Computed values

1. Pt(111)–X1 oxyorthosilicate-structured La₂SiO₅(100) interface: r2SCAN+rVV10 (remark: this method failed a lab check: a work of adhesion's change between two substrates) work of interfacial separation per unit area 1.23 J/m2, adhesion work (no more than twice the surface energy of the metal) 1.23 J/m2, angle of contact 114 degrees